DFT results

DFT (r2SCAN) gives GdTa7O19 (space group P-6c2) a D_calc of 8.60 g/cm³, an E_compound − E_competing phases of -7 meV atom⁻¹ and a cohesive energy of 7.41 eV/atom.